r2SCAN+rVV10 run on TlCrO2Cl2 (space group Pmm2), no spin finished: calculated band gap = 0.00 eV